amorphous Si–Al–O (26.7 at.% Si, 8 at.% Al and 65.3 at.% O); r²SCAN (remark: a learned potential made the glass); energy of formation -2.938 eV per atom
amorphous Mg–Si–O–N (23.8 at.% Mg, 19.5 at.% Si, 44.2 at.% O and 12.5 at.% N); r²SCAN (remark: a learned potential made the glass); energy of formation -2.486 eV per atom